At the r2SCAN+rVV10 level, tetragonal PbTiO3 (001) (space group P4mm) grown on SrO-terminated SrRuO3(001) and capped by SrO-terminated SrMoO3(001), in short circuit (17 cation planes thick, ending in TiO2, cubic perovskite SrRuO3 and cubic perovskite SrMoO3 strained to fit the film, abrupt single-domain model) (remark: not checked against measurements) shows a lower principal strain of the bottom electrode to fit the film (positive if tensile) of -1.0 %, a higher principal strain of the bottom electrode to fit the film (positive if tensile) of -1.0 %, a lower principal strain of the top electrode to fit the film (positive if tensile) of -2.6 % and a higher principal strain of the top electrode to fit the film (positive if tensile) of -2.6 %.